Calculated properties

Formula & Space group & Theory & Energy of formation [eV/atom] \\
\hline
RaZrS$_3$ & Pm$\bar{3}$m & r²SCAN+rVV10 & -2.13 \\